Simulation summary

* TaZr3Si2Ge2 in Pm: PET-MAD-S 1.6 (machine-learned potential) lowest optical phonon at the zone centre (negative if imaginary) 98.09 cm⁻¹
* Heusler Rh2CuSn in #225, +1.2% equibiaxial strain in (001): DFT (PBE) lowest optical phonon at the zone centre (negative if imaginary) 150.1 cm⁻¹
* B2NAs in #115, +1% equibiaxial strain in (110): DFT (PBEsol) (remark: doubtful: differences from other cells or methods may come from unequal k-meshes, smearings or other settings) lowest optical phonon at the zone centre (negative if imaginary) 299.6 cm⁻¹
* ScInO3 in #161, -4.5% equibiaxial strain in (0001): PET-OMAD-S (machine-learned potential) lowest optical phonon at the zone centre (negative if imaginary) 141.5 cm⁻¹